- InSc2YN4 [No. 119]: PET-MAD-S 1.6 (machine-learned potential) (remark: without LO-TO splitting) highest phonon wavenumber at q = 0 (without LO–TO splitting) 513 cm-1
- WSiC2 [No. 186]: DFT (PBE) K_0 221 GPa
- InYSSe2 [No. 160], nanosheet, 3-layer slab: DFT-LDA (remark: doubtful) conduction band minimum below the vacuum level 6.98 eV
- Ti2ZrHfO8 [No. 82], V(Ti)^× (site 2 of 2), 24-atom supercell: DFT (r2SCAN) calculated largest spacing between adjacent energy levels near the Fermi level 2.229 eV, calculated E_LUMO − E_HOMO 0.779 eV
- Cd2Zn2S3Se [P3m1], neutral S vacancy (site 2 of 3), 32-atom cell, from the pure elements: PET-OMAD-S (machine-learned potential) E_form 2.56 eV
- chalcopyrite CuInSe2 [I-42d], (110) surface, 4.1 Å film: DFT (PBE) conduction band minimum below the vacuum level 3.86 eV [measured: CuInSe2 (chalcopyrite, I-42d): electron affinity 4.7 eV]
- SnTiCa2O6 [No. 123]: DFT (PBE) (remark: doubtful) orientationally averaged effective hole mass (harmonic average) 1.152 m_0
- Hf2SnSiO8 [I-4m2], V substituting for Hf (4-fold site), 1 in 4: DFT (PBEsol) calculated largest spacing between adjacent energy levels near the Fermi level 1.349 eV, calculated E_LUMO − E_HOMO 0.000 eV
- MoSi(001) [No. 198], 4.9 Å thick: DFT (PBE) γ_surf 2.06 J/m^2
- AlSc3Y2La2O12 [No. 81]: MACE-MPA-0+D3(BJ) (machine-learned potential) (remark: doubtful: the cell and its end members may not have kept one structure) E_mix (ref. LaYAl2O6 and LaYSc2O6, both I-42m) 11.74 meV/atom
- Y2TaNbO8 [P1]: DFT (PBEsol) density ρ 6.838 g cm⁻³, average nearest-neighbor distance ⟨d_NN⟩ 2.029 Å, lattice parameter a 5.144 Å, b 5.179 Å, c-axis lattice parameter 5.333 Å, mean nearest-neighbour (NN) distance of niobium for a coordination number of 7 2.061 Å
- Ge (germanium), (001) surface, 8.5-Å-thick slab passivated with hydrogen: DFT (PBEsol) calculated E_g 1.19 eV
- Hf3Se5Te [R3], sheet, 1 layer: HSE06@PBE ionisation energy 5.59 eV
- Al3NPAs [No. 156]: DFT (PBE) (remark: doubtful: it includes the strain energy of another functional's geometry) heat of formation -0.53 eV/atom
- TiLiO2(001) [No. 141], 6.3 Å thick: DFT-LDA WF 2.76 eV
- Ta2O5 (tantalum pentoxide) [No. 65], (110) surface, 3.7 Å thick: HSE06@PBE conduction band minimum below the vacuum level 3.34 eV [measured: Ta2O5 (phase not stated): electron affinity 3.2 eV]
- AlGa2P3(11-20) [No. 156], 7.8 Å thick: HSE06@PBE calculated smallest direct gap 2.339 eV
- L1₁-ordered CuPt: DFT (PBE) V/N 14.1 Å3/atom
- Cs2Te3 [No. 9], V(Te)^× (7-fold site), 30-atom supercell: rev-vdW-DF2 calculated largest spacing between adjacent energy levels near the Fermi level 0.442 eV, calculated E_LUMO − E_HOMO 0.442 eV
- VWGe4 [No. 22]: MACE-MPA-0 (machine-learned potential) V/N 15.0 Å3/atom
- Sn2SSe3 [No. 6], nanosheet, 3-layer slab: PBE+D3(BJ) (remark: doubtful) conduction band minimum below the vacuum level 5.41 eV
- NbTa4C5, (100) slab, approx. thickness: 9 Å, orientation: {211} (parent cubic basis), substitution: Ti for outermost Ta: DFT (r2SCAN) magnetic moment 0.06 μ_B/atom
- CrAlO2Cl2 [Pmm2], sheet, 1 layer: DFT (PBE) (remark: doubtful) conduction band minimum below the vacuum level 4.69 eV
- SnMn6YSi3Ge2 [No. 187]: DFT (PBE) density ρ 6.751 g cm⁻³, average nearest-neighbor distance ⟨d_NN⟩ 2.542 Å, lattice parameter a 5.145 Å, c-axis lattice parameter 8.227 Å, mean nearest-neighbour (NN) distance of tin for a coordination number of 8 2.677 Å, mean nearest-neighbour (NN) distance of silicon for a coordination number of 8 2.679 Å